* 4H-silicon carbide in P6$_3$mc, V$_{C}$–Ge$_{Si}$, 4H polytype, charge +1, spin 1/2, on the hexagonal site of Si and the quasi-cubic site of C, about Cs symmetry, nucleus: Ge with 3 C at 1.95 to 2.01 Å, part of the defect, 3.12 Å from the atom with the most spin: DFT-HSE06 ⁷³Ge NQCC (eQV_zz/h) -44.5 MHz, asymmetry parameter η 0.51, ∫(ρ↑ − ρ↓) dV over the atom's Voronoi cell 0.145 electrons, s-projected spin magnetization within the atom's PAW sphere 0.025 electrons, N$_p$↑ − N$_p$↓ in the atom's PAW sphere 0.062 electrons, d-orbital spin population in the atom's PAW sphere 0.006 electrons